First-principles data

| compound | case | functional | remark | band position with Morse anharmonic correction [cm⁻¹] |
|---|---|---|---|---|
| β-Si<sub>3</sub>N<sub>4</sub>(0001) (NH<sub>2</sub>: 6.0 nm⁻², NH: 6.0 nm⁻²) | band of the N-H stretch of weakly hydrogen-bonded NH bonded to Hf and Si (one mode per cell) at the reacting site before the step N-Hf(NH2)(NMe2)2* + NH3 → N-Hf(NH2)2(NMe2)* + HNMe2 (earlier: Hf(NMe2)4 binds at N-H and loses NMe2 as HNMe2, then NH3 replaces the grafted group's NMe2 with NH2, releasing HNMe2), lateral cell size 1.5 nm² | r²SCAN+rVV10 | such values missed their lab check in r2SCAN+rVV10; rough for a hydrogen-bonded group | 3370 |